Formula  Case  Functional  Remark  Quadrupole coupling eQVzz/h of ⁹¹Zr [MHz]  Field-gradient asymmetry η
monoclinic zirconium dioxide  Fe replacing Zr, charge -1, spin 5/2, about C1 symmetry, nucleus: Zr with 7 O at 2.03 to 2.31 Å, 3.83 Å from the atom with the most spin  hybrid DFT (HSE06)  not checked against measurements  -24.9  0.16